compound  space group  functional  shear modulus of elasticity [GPa]  Young's modulus [GPa]  Poisson's ratio ν  mass per unit volume [g/cc]  K [GPa]  AU  experiment
Ca2ScF7  P21/c, #14  r²SCAN  40.2  104  0.30  3.56  83.2  0.14  -
LaYNi2B2N2  P4mm, #99  r²SCAN  86.2  222  0.29  6.70  173  0.34  -
Ta2NbRu  P4/mmm  r²SCAN  96.5  254  0.32  13.7  231  0.04  -
Mg2Rh5B2P  P4/mbm, #127  r²SCAN  75.4  202  0.34  8.27  211  0.31  -
Cu2AgAu2Al2  C2/m, #12  r²SCAN  36.0  98.9  0.37  10.9  128  3.1  -
Ti8Al4CN3  P-3m1, #164  r²SCAN  128  304  0.19  4.27  162  0.03  -
ZrNiAuAl  P63mc, #186  r²SCAN  69.7  182  0.31  9.45  157  0.04  -
La2Fe2In  Immm, #71  r²SCAN  25.7  67.0  0.30  6.91  55.7  0.43  -
CeRu4B4  I41/acd  r²SCAN  136  347  0.28  9.27  261  0.06  -
SrIrSiN  P4/nmm, #129  r²SCAN  68.7  176  0.28  7.89  132  0.26  -
Cs2NiFe(CN)6  Fm-3m  r²SCAN  19.8  53.9  0.36  3.35  64.9  5.4  -
zinc silicate-II  -  r²SCAN  46.7  127  0.36  4.67  149  0.90  Zn2SiO4 (willemite, R-3): density = 4 g/cm³ (specific gravity)
ScZr5  P-62m, #189  r²SCAN  46.4  118  0.28  5.89  88.1  0.07  -
Nd2Al3Ge4  Cmce, #64  r²SCAN  43.1  109  0.27  6.04  77.6  0.36  -
NiPdGe  P4/nmm, #129  r²SCAN  57.6  156  0.35  9.75  176  0.62  density = 9.74 g/cm³ (PbFCl type, X-ray density, X-ray diffraction)
V2Ru3As2  R3m, #160  r²SCAN  73.9  198  0.34  9.03  205  0.23  -